1. HfS2 [P-3m1, no. 164], 1T, (0001)[2-1-10] shear deformation, relaxed-stress conditions for all other components: r²SCAN+rVV10 (remark: the indices depend on the axes' setting, which may be turned 180° about c from the usual one) minimum Hf–S distance at maximum stress among atoms that are neighbors in the unstrained crystal 2.54 Å, longest Hf-S distance at maximum stress among pairs that are neighbours in the undeformed lattice 2.54 Å